PBEsol gives Ti5Cu3Al2 in P3m1 a calculated band gap of 0.00 eV. PBEsol+DMFT gives Ba2LaRuO6 in R-3 (uniaxial strain ∥ [0001]: +3%, transverse dimensions constant) a calculated band gap of 1.40 eV. TASK gives Ba5Bi2OTe in P4/mmm a calculated band gap of 1.62 eV. r2SCAN predicts that RbTlZn2Bi2 in P-3m1 has a calculated band gap of 0.00 eV.